1. adsorbate-free Ge-terminated Si(001) surface with 2×1 periodicity, neutral Ga atom on Si's site, 2.36 nm² surface cell: r2SCAN+rVV10 average Ga–host bond length for Ga in the second atomic layer 2.42 Å, mean length of the Ga atom's bonds to the host (in the third atomic layer (between the dimer rows)) 2.41 Å, mean length of the Ga atom's bonds to the host (in the third atomic layer (under a dimer row)) 2.56 Å, mean length of the Ga atom's bonds to the host (in the fourth atomic layer (between the dimer rows)) 2.41 Å, mean length of the Ga atom's bonds to the host (in the fourth atomic layer (under a dimer row)) 2.41 Å, mean distance from gallium in the sixth atomic layer to its bonded host neighbours 2.38 Å
2. hydrogen-terminated Ge(111) surface, neutral Ga atom on Ge's site, 1.25 nm² surface cell: r2SCAN+rVV10 ⟨d(Ga–host)⟩ for the bonds of Ga in the top atomic layer 2.45 Å, average Ga–host bond length for Ga in the second atomic layer 2.43 Å, average Ga–host bond length for Ga in the third atomic layer 2.43 Å, mean length of the Ga atom's bonds to the host (in the fourth atomic layer) 2.43 Å, mean length of the Ga atom's bonds to the host (in the eighth atomic layer) 2.42 Å, mean length of the Ga atom's bonds to the host (in the top atomic layer, without that site's H) 2.39 Å